Calculated properties

When LiPa$_{3}$O$_{8}$ (space group Pm$\bar{3}$m) (gap: HSE06, wavelength: 589, thickness: 500) is calculated with r²SCAN with independent particles and HSE06's gap, at 589 nm, the refractive index n at 589 nm (below the direct band gap) is 2.28 and the Δn at 589 nm (for hν < direct E$_{g}$) is 0.000.

We ran r²SCAN with independent particles and HSE06's gap, at 589 nm on lanthanum yttrium oxide (space group R$\bar{3}$) (gap: HSE06, wavelength: 589, thickness: 500) and found that its refractive index n at 589 nm (below the direct band gap) is 1.96 and its Δn at 589 nm (for hν < direct E$_{g}$) is 0.000.

When Rb$_{2}$GdScO$_{4}$ (space group P2/m) (gap: HSE06, wavelength: 589, thickness: 500) is calculated with r²SCAN+rVV10 with independent particles and HSE06's gap, at 589 nm, the refractive index n at 589 nm (below the direct band gap) is 1.92 and the Δn at 589 nm (for hν < direct E$_{g}$) is 0.084.

When LiCuP$_{2}$N$_{4}$ (space group I$\bar{4}$) (gap: HSE06, wavelength: 589, thickness: 500) is calculated with r²SCAN with independent particles and HSE06's gap, at 589 nm, the refractive index n at 589 nm (below the direct band gap) is 2.18 and the Δn at 589 nm (for hν < direct E$_{g}$) is 0.004.

We ran r²SCAN+rVV10 with independent particles and G0W0's gap, at 589 nm on Al$_{2}$Ge$_{5}$O$_{13}$ (space group C2/c) (gap: G0W0, wavelength: 589, thickness: 500) and found that its refractive index n at 589 nm (below the direct band gap) is 1.85 and its Δn at 589 nm (for hν < direct E$_{g}$) is 0.044.

We ran r²SCAN with independent particles and HSE06's gap, at 589 nm on Li$_{3}$Ca$_{2}$PN$_{4}$ (space group P2$_{1}$) (gap: HSE06, wavelength: 589, thickness: 500) and found that its refractive index n at 589 nm (below the direct band gap) is 2.15 and its Δn at 589 nm (for hν < direct E$_{g}$) is 0.084.

When MgZnO$_{2}$ (space group I4$_{1}$/amd) (gap: G0W0, wavelength: 589, thickness: 500) is calculated with r²SCAN with independent particles and G0W0's gap, at 589 nm, the refractive index n at 589 nm (below the direct band gap) is 1.86 and the Δn at 589 nm (for hν < direct E$_{g}$) is 0.025.

We ran r²SCAN with independent particles and HSE06's gap, at 589 nm on SrBON (space group R3c) (gap: HSE06, wavelength: 589, thickness: 500) and found that its refractive index n at 589 nm (below the direct band gap) is 1.89 and its Δn at 589 nm (for hν < direct E$_{g}$) is 0.115.

We ran r²SCAN with independent particles and HSE06's gap, at 589 nm on ScIn$_{7}$O$_{12}$ (space group R$\bar{3}$) (gap: HSE06, wavelength: 589, thickness: 500) and found that its refractive index n at 589 nm (below the direct band gap) is 2.07 and its Δn at 589 nm (for hν < direct E$_{g}$) is 0.049.

When Zn$_{4}$TiGe$_{2}$SiN$_{8}$ (space group P2) (gap: HSE06, wavelength: 589, thickness: 500) is calculated with r²SCAN with independent particles and HSE06's gap, at 589 nm, the refractive index n at 589 nm (below the direct band gap) is 2.40 and the Δn at 589 nm (for hν < direct E$_{g}$) is 0.034.

When SnO(SO$_{4}$) (space group Pnma) (gap: HSE06, wavelength: 589, thickness: 500) is calculated with r²SCAN with independent particles and HSE06's gap, at 589 nm, the refractive index n at 589 nm (below the direct band gap) is 1.70 and the Δn at 589 nm (for hν < direct E$_{g}$) is 0.039.

We ran r²SCAN+rVV10 with independent particles and HSE06's gap, at 589 nm on Cd(OH)Cl (space group R3m) (gap: HSE06, wavelength: 589, thickness: 500) and found that its refractive index n at 589 nm (below the direct band gap) is 1.86 and its Δn at 589 nm (for hν < direct E$_{g}$) is 0.019.